LDA on r2SCAN+rVV10 geometries gives an unsupported (101) thin film of polar orthorhombic HfO₂ (space group Pmn21) with a thickness of 6 metal-atom layers (indexed on a 3.4 × 5.1 × 3.8 Å cell, 1×2 cell, with 1 × (O²⁻ added on the positive face and O²⁻ taken off on the negative face) per 52 Å² cell) (remark: not checked against measurements; includes the effect of the field from its faces' net charge; it may have no barrier to the lower form; rough, as the bare film leaves this phase; only metastable) an energy change from the bare film (per pair of charges put on the faces, negative if favorable) of 3.240 eV.
PBEsol on r2SCAN+rVV10 geometries gives an isolated slab with 8 metal-atom layers built from bulk ferroelectric Pca21 ZrO₂ in the (101) orientation (c as the polar axis, biaxial strain of -1.5%, OH⁻/H⁺ adsorbed on the positive/negative polar surfaces, 1 each per 36 Å²) (remark: not checked against measurements; rough, as the bare film leaves this phase) an energy change from the bare film (per pair of charges put on the faces, taking up H2O, negative if favorable) of -2.717 eV.
r2SCAN on r2SCAN+rVV10 geometries gives an unsupported 8-cation-layer Hf₀.₅Zr₀.₅O₂ (112) slab cleaved from the tetragonal P42/nmc phase (indexing cell 3.6 × 3.6 × 5.2 Å, alternate-plane Hf/Zr order, substitution per face: 3 × (2 F for one O) per 37 Å²) (remark: not checked against measurements; the film left that phase as it relaxed, and what it became depends on the search; rough, as the bare film leaves this phase) an energy change from the bare film (per O replaced by 2 F, taking up HF and giving off H2O, negative if favorable) of -2.184 eV.